Computed values

gas-phase dissociative electron attachment e⁻ + Mg(NH2)(NHtBu) → Mg(NHtBu)⁻ + NH2 by B2GP-PLYP-D3(BJ)//ωB97X-D3(BJ) (remark: not checked against measurements) -> thermochemical threshold at 0 K 2.56 eV
gas-phase dissociative ionization e⁻ + RuH(hfac)(CO)2 → RuH(CO)2 + hfac⁺ (rearranged) + 2 e⁻, hfac: hexafluoroacetylacetonato by r2SCAN-D4//ωB97X-D3(BJ) (remark: not checked against measurements) -> thermochemical threshold at 0 K 14.97 eV
the gas-phase ion-pair formation e⁻ + YCl3(OMe2) → YCl3⁻ + Me2O⁺ + e⁻ by CCSD(T)//ωB97X-D3(BJ) (remark: not checked against measurements) -> thermochemical threshold at 0 K 9.86 eV
gas-phase ion-pair formation e⁻ + Sc(tBu)Cl2 → Sc(tBu)Cl⁺ + Cl⁻ + e⁻ by r2SCAN-D4//ωB97X-D3(BJ) (remark: not checked against measurements) -> thermochemical threshold at 0 K 7.51 eV